crystal, symmetry, case, theory, remark, result
AgTl2CrCl6, C2/m, -, PBEsol+DMFT, -, largest lasting moment of a d shell in the paramagnet 3.105 μB; largest instantaneous moment of a d shell 3.265 μB
Mn2NiAl3, P4/mmm, -, optB86b-vdW, -, density of states within about 0.2 eV of the Fermi level 0.547 states/eV per atom; spin polarisation near the Fermi level -21.02 %; largest spin moment on one atom 2.356 μB
Rb2CrF5, P4/mmm, "neutral F vacancy (5-fold site), 32-atom cell, from the pure elements", hybrid DFT (HSE06), doubtful: it includes the strain energy of another functional's geometry, defect formation energy 4.93 eV
SiSn, Pnnm, "(001) surface, 10.6 Å film, hydrogen-capped", DFT-PBEsol, -, surface energy relative to the bulk and H2 molecules 0.306 J/m²
Ba6HfO8, Fm-3m, "V_{O}^{0} (5-fold site), 30-atom cell, from the pure elements", MACE-MPA-0+D3(BJ) (machine-learned potential), -, defect formation energy 5.24 eV
Cr2NbMoN4, P3m1, "(11-20) surface, 4.2 Å film", hybrid DFT (HSE06), -, work function 3.81 eV
MgPd2Zn, P4/mmm, "(110) surface, 8.3 Å film", DFT-PBEsol, -, theoretical band gap 0.00 eV
In4Ga3AlSb8, Cm, "Si substituting for Ga (site 2 of 3), 1 in 6", DFT (r2SCAN), doubtful, substitution energy 1.39 eV
ferrosoferric oxide, Amm2, "Ni_{Fe} (site 1 of 2), 1 in 18", hybrid DFT (HSE06), "doubtful: the cells may be in different spin or electronic states, so their differences needn't come from the stated change", substitution energy -0.69 eV
La2PtPd2, Immm, -, DFT-PBEsol, -, density of states within about 0.2 eV of the Fermi level 0.560 states/eV per atom; shear modulus (Hill average) 25.58 GPa; Young's modulus (Hill average) 70.58 GPa; Poisson's ratio (Hill average) 0.380; longitudinal speed of sound in a polycrystal 3.577 km/s; transverse speed of sound in a polycrystal 1.575 km/s
Li2BaAs2, I4/mmm, -, DFT (r2SCAN), -, lattice constant a 4.547 Å; lattice constant c 10.67 Å
Pb3Sn2SeTe4, Imm2, -, DFT-PBEsol, -, energy of formation -0.36 eV per atom